Computed values

Calculations on scandium dioxide (C2/m) with r²SCAN yield a mean atomic volume of 11 Å^3/atom.

Calculations on C10O10Mn2 (C2/c) (in the unit cell of C10O10Tc2) with r2SCAN+rVV10 yield a mean NN distance of 1.203 angstrom and a Mn-site bond length averaged over the 5 nearest neighbours of 1.828 angstrom.

With DD-r2SCANH, we obtain for InScBr6 (Fm-3m) a theoretical E_g^dir of 2.790 eV.

Calculations on Zn2SbMn3O8 (R-3m) with PBEsol+SOC (remark: not the ground state) yield a theoretical E_gap of 0.0 eV.